Relaxed structures from a DFT study of the reaction O-H* + O-W(NtBu)2(NMe2)* → (O)2W(NtBu)2* + HNMe2 (later ligand exchange; following O-H* + W(NtBu)2(NMe2)2 → O-W(NtBu)2(NMe2)* + HNMe2; the grafted W is bonded to one O and two OH of the surface) on hydroxylated α-Al2O3(0001), with 15.3 bridging OH per nm²

They can include metastable forms, forms that only their symmetry keeps from distorting, and reference structures, such as a clean host or a free molecule. Many lattices were held, and may come from another functional. Learned potentials proposed many of the starting structures, and made any amorphous part.

A slab (49 Al, 8 C, 37 H, 2 N, 84 O and 1 W atoms), relaxed in r2SCAN+rVV10 with the first 35 atoms held:
181
Lattice="12.5758 0 0 -6.2879 10.891 0 0 0 25" pbc="T T F"
Al 0.001 0 6
Al 8.085 1.556 6
Al 3.594 3.112 6
Al -0.897 4.668 6
Al 7.187 6.224 6
Al 2.696 7.78 6
Al -1.796 9.335 6
O 11.002 0.59 6.137
O 1.299 1.069 6.137
O 3.871 1.453 6.137
O 6.511 2.146 6.137
O 9.383 2.625 6.137
O -0.621 3.009 6.137
O 2.019 3.702 6.137
O 4.892 4.181 6.137
O 7.464 4.565 6.137
O -2.472 5.258 6.137
O 0.401 5.737 6.137
O 2.972 6.121 6.137
O 5.612 6.814 6.137
O -4.091 7.293 6.137
O -1.519 7.677 6.137
O 1.121 8.369 6.137
O 3.994 8.848 6.137
O 6.565 9.233 6.137
O -3.37 9.925 6.137
O -0.498 10.404 6.137
O 2.074 10.788 6.137
Al 5.39 1.038 7.002
Al 0.899 2.594 7.002
Al 8.984 4.149 7.002
Al 4.492 5.705 7.002
Al 0.001 7.261 7.002
Al -4.49 8.817 7.002
Al 3.594 10.373 7.002
Al 2.696 0.518 7.276
Al 10.779 2.074 7.278
Al 6.29 3.631 7.279
Al 1.798 5.19 7.278
Al -2.694 6.743 7.279
Al 5.389 8.297 7.281
Al 0.898 9.854 7.279
O 4.271 0.069 8.27
O 6.789 0.563 8.271
O 9.602 0.933 8.276
O -0.215 1.621 8.277
O 2.295 2.115 8.274
O 5.106 2.489 8.275
O 7.872 3.18 8.28
O 10.382 3.675 8.28
O 0.617 4.044 8.278
O 3.376 4.737 8.281
O 5.891 5.226 8.275
O 8.704 5.599 8.283
O -1.113 6.287 8.278
O 1.397 6.778 8.282
O 4.205 7.153 8.285
O 6.972 7.843 8.281
O -3.095 8.338 8.272
O -0.283 8.708 8.275
O 2.481 9.402 8.278
O 4.991 9.891 8.274
O -4.775 10.265 8.276
Al 3.594 3.112 9.143
Al -0.891 4.671 9.137
Al -1.795 9.336 9.143
Al 6.288 10.885 9.144
Al 8.088 1.554 9.151
Al 7.188 6.219 9.152
Al 2.691 7.782 9.164
Al 5.39 1.042 9.601
Al 0.899 2.59 9.6
Al 8.982 4.149 9.609
Al 4.489 5.708 9.611
Al -0.003 7.267 9.622
Al -4.492 8.81 9.606
Al 3.588 10.365 9.606
O -0.63 3.217 10.45
O -0.693 10.305 10.428
O 8.363 0.129 10.451
O 11.189 0.464 10.46
O 1.109 0.958 10.459
O 3.864 1.682 10.454
O 6.698 2.038 10.46
O 9.204 2.52 10.465
O 2.202 3.59 10.458
O 4.71 4.074 10.454
O 7.467 4.79 10.463
O -2.285 5.153 10.484
O 0.207 5.633 10.483
O 2.965 6.35 10.481
O 5.8 6.695 10.464
O 8.301 7.188 10.473
O -1.536 7.882 10.451
O 1.317 8.259 10.458
O 3.809 8.739 10.465
O 6.562 9.446 10.457
O -3.188 9.807 10.457
Al 2.697 0.513 11.365
Al 10.783 2.044 11.382
Al 6.294 3.628 11.387
Al 1.825 5.2 11.378
Al -2.693 6.749 11.405
Al 5.385 8.282 11.39
Al 0.898 9.87 11.377
Al 8.069 1.579 11.724
Al 3.586 3.134 11.7
Al -0.945 4.634 11.683
Al 7.166 6.24 11.721
Al -1.809 9.361 11.704
Al 6.265 10.871 11.708
Al 2.667 7.814 11.756
O -0.259 8.945 12.466
O -4.758 10.426 12.549
O 4.049 0.002 12.599
O 6.933 0.468 12.589
H 4.82 0.596 12.642
O 9.615 1.086 12.561
O -0.403 1.509 12.619
H 0.426 2.011 12.576
O 2.406 2.029 12.59
O 5.11 2.652 12.561
O 7.668 3.102 12.624
O -2.027 3.509 12.604
H 8.415 3.726 12.648
O 0.623 4.359 12.553
O 3.162 4.635 12.602
O 6.045 5.106 12.607
O 8.709 5.774 12.576
O 4.22 7.314 12.554
O 6.767 7.76 12.626
O -2.884 8.203 12.632
H 7.516 8.381 12.644
O 2.278 9.349 12.616
O 5.14 9.762 12.605
H 3.034 9.961 12.64
H 3.88 5.284 12.69
O -1.302 6.113 12.728
O 1.591 6.699 12.718
H 1.007 3.753 13.189
H 7.271 0.113 13.415
H 2.787 1.729 13.422
H 6.442 4.818 13.434
H -0.146 8.862 13.442
H 5.512 9.473 13.443
H 9.767 1.345 13.47
H 5.275 2.904 13.47
H -1.643 3.276 13.454
H 8.851 6.071 13.477
H 4.365 7.504 13.481
H -2.439 7.987 13.461
H -4.571 10.634 13.465
W 0.152 6.427 13.909
H 0.7 2.497 14.838
N -0.208 7.932 14.826
H 2.244 3.368 15.047
N 0.347 5.197 15.162
H -0.454 10.59 15.176
H -2.028 9.816 15.336
C 1.341 3.019 15.557
C -1.064 9.962 15.833
H -1.358 3.299 15.985
H 1.632 9.41 16.007
C -0.379 8.613 16.09
C 0.601 4.215 16.175
H 1.627 2.299 16.33
H -2.239 7.624 16.598
C 1.006 8.846 16.704
C -0.73 3.738 16.768
H -1.229 10.499 16.772
H 2.419 5.18 16.856
H 1.495 7.888 16.901
C -1.245 7.774 17.031
H -1.278 4.572 17.213
H -0.791 6.794 17.182
C 1.477 4.822 17.279
H -0.561 2.979 17.538
H 0.929 9.404 17.643
H 0.972 5.665 17.754
H 1.7 4.075 18.047
H -1.36 8.267 18.002

A slab (49 Al, 8 C, 37 H, 2 N, 84 O and 1 W atoms), relaxed in r2SCAN+rVV10 with the first 35 atoms held:
181
Lattice="12.5758 0 0 -6.2879 10.891 0 0 0 25" pbc="T T F"
Al 0.001 0 6
Al 8.085 1.556 6
Al 3.594 3.112 6
Al -0.897 4.668 6
Al 7.187 6.224 6
Al 2.696 7.78 6
Al -1.796 9.335 6
O 11.002 0.59 6.137
O 1.299 1.069 6.137
O 3.871 1.453 6.137
O 6.511 2.146 6.137
O 9.383 2.625 6.137
O -0.621 3.009 6.137
O 2.019 3.702 6.137
O 4.892 4.181 6.137
O 7.464 4.565 6.137
O -2.472 5.258 6.137
O 0.401 5.737 6.137
O 2.972 6.121 6.137
O 5.612 6.814 6.137
O -4.091 7.293 6.137
O -1.519 7.677 6.137
O 1.121 8.369 6.137
O 3.994 8.848 6.137
O 6.565 9.233 6.137
O -3.37 9.925 6.137
O -0.498 10.404 6.137
O 2.074 10.788 6.137
Al 5.39 1.038 7.002
Al 0.899 2.594 7.002
Al 8.984 4.149 7.002
Al 4.492 5.705 7.002
Al 0.001 7.261 7.002
Al -4.49 8.817 7.002
Al 3.594 10.373 7.002
Al 2.695 0.517 7.277
Al 10.777 2.073 7.278
Al 6.291 3.631 7.277
Al 1.797 5.189 7.276
Al -2.694 6.744 7.28
Al 5.391 8.299 7.28
Al 0.898 9.855 7.279
O 4.277 0.067 8.277
O 6.787 0.56 8.276
O 9.598 0.932 8.278
O -0.218 1.622 8.283
O 2.294 2.11 8.267
O 5.109 2.487 8.27
O 7.869 3.18 8.279
O 10.382 3.664 8.279
O 0.608 4.045 8.282
O 3.378 4.735 8.276
O 5.893 5.23 8.273
O 8.705 5.599 8.276
O -1.108 6.287 8.288
O 1.398 6.782 8.285
O 4.209 7.157 8.277
O 6.972 7.85 8.277
O -3.092 8.341 8.274
O -0.281 8.711 8.278
O 2.477 9.403 8.282
O 4.989 9.893 8.281
O -4.777 10.27 8.278
Al 3.598 3.102 9.13
Al 7.196 6.229 9.148
Al 8.085 1.556 9.153
Al -0.911 4.66 9.159
Al 2.7 7.79 9.159
Al -1.799 9.337 9.153
Al 6.286 10.884 9.159
Al 5.391 1.032 9.609
Al 0.885 2.576 9.594
Al 8.981 4.151 9.61
Al 4.51 5.712 9.595
Al -0.005 7.274 9.607
Al -4.491 8.825 9.613
Al 3.587 10.376 9.616
O 2.202 3.575 10.418
O 4.711 4.074 10.445
O 2.973 6.36 10.44
O 8.351 0.124 10.46
O 11.183 0.482 10.47
O 1.101 0.97 10.472
O 3.872 1.674 10.451
O 6.691 2.039 10.462
O 9.19 2.52 10.462
O -0.608 3.23 10.492
O 7.465 4.795 10.456
O -2.272 5.134 10.462
O 0.234 5.626 10.485
O 5.803 6.71 10.454
O 8.301 7.186 10.451
O -1.525 7.903 10.453
O 1.306 8.246 10.482
O 3.801 8.744 10.471
O 6.567 9.464 10.469
O -3.191 9.823 10.463
O -0.682 10.293 10.458
Al 1.838 5.171 11.216
Al 2.688 0.532 11.417
Al 10.749 2.068 11.392
Al 6.3 3.642 11.391
Al -2.693 6.732 11.375
Al 5.392 8.305 11.395
Al 0.895 9.852 11.391
Al 12.555 0.029 11.732
Al 8.038 1.578 11.724
Al 3.62 3.101 11.688
Al 7.163 6.252 11.712
Al -1.825 9.365 11.718
Al -0.87 4.671 11.754
Al 2.672 7.803 11.761
O 3.14 4.68 12.48
O 4.231 7.315 12.537
O 6.916 0.441 12.602
O 9.571 1.102 12.562
O 2.5 2.032 12.615
O 5.134 2.675 12.554
O 7.663 3.11 12.618
O -2.04 3.569 12.601
H 8.416 3.727 12.642
O 6.021 5.127 12.582
H 3.887 5.299 12.601
O 8.697 5.774 12.563
O -1.317 6.219 12.574
H -0.623 6.899 12.635
O 6.769 7.772 12.621
O -2.965 8.226 12.573
O -0.283 8.863 12.56
O 2.263 9.335 12.627
O 5.135 9.782 12.599
H 3.016 9.951 12.647
O -4.778 10.487 12.602
O -2.231 10.88 12.608
H 4.793 0.618 12.686
O -0.506 1.517 12.662
H 1.7 2.571 12.669
O 0.678 4.187 12.719
O 1.614 6.691 12.736
H 7.522 8.388 12.653
H 0.089 2.259 12.81
H 7.292 0.165 13.442
H 6.345 4.85 13.444
H 5.496 9.498 13.443
H 9.769 1.315 13.474
H 5.222 2.886 13.484
H -1.771 3.348 13.496
H 8.809 6.075 13.466
H 4.389 7.398 13.479
H -2.664 7.996 13.455
H -0.099 9.078 13.476
H -4.574 10.868 13.46
W 1.473 5.376 14.079
H -2.323 5.458 14.623
H -1.454 7.888 14.929
N 2.896 5.062 15.115
N 0.161 5.832 15.156
H 5.496 5.518 15.421
H 5.198 3.768 15.57
C -2.123 5.32 15.686
H -1.932 4.256 15.862
C -1.195 7.643 15.962
C 5.09 4.736 16.071
C -0.888 6.145 16.076
H -0.315 8.231 16.236
H -2.995 5.611 16.282
C 3.607 5.019 16.361
H 3.927 7.161 16.46
H -2.026 7.926 16.615
H 3.092 2.946 16.707
H 5.678 4.711 16.994
C 3.489 6.37 17.077
C 3.036 3.9 17.239
H 2.438 6.613 17.244
H 1.988 4.105 17.468
C -0.49 5.809 17.518
H -0.245 4.748 17.603
H 0.38 6.391 17.828
H 4.009 6.356 18.041
H 3.591 3.814 18.178
H -1.316 6.029 18.202
